ZrScP in P4/nmm / PBEsol (remark: without LO-TO splitting) / highest zone-center phonon 318 cm⁻¹
Ga2AgY3 in P4/mmm, on the lattice of Sc3AgGa2 / PBEsol (remark: without LO-TO splitting) / highest zone-center phonon 211 cm⁻¹